Calculated properties

* ordered Ba$_{0.5}$Ca$_{0.5}$As$_{0.5}$P$_{0.5}$ (No. 156): HSE12 energy of mixing from BaCaAs2 and BaCaP2 in the P-6m2 structure 9.245 meV/atom